| crystal | case | theory | remark | initial-state Ga 2p binding-energy shift from the perfect crystal (one atom 2.2 Å from the defect's centre) [eV] | initial-state Ga 2p binding-energy shift from the perfect crystal (mean over 2 atoms 2.3 Å from the defect's centre) [eV] | initial-state Ga 2p binding-energy shift from the perfect crystal (mean over 2 atoms 2.7 Å from the defect's centre) [eV] | initial-state Ga 2p binding-energy shift from the perfect crystal (one atom 3.2 Å from the defect's centre) [eV] |
|---|---|---|---|---|---|---|---|
| β-gallium(III) oxide | substitutional As impurity at the O site (As_O), charge state -1, at the O site coordinated by 3 Ga at 1.84–1.94 Å | r²SCAN | such values missed their lab check, which had only other elements | -0.25 | -0.34 | -0.44 | -0.23 |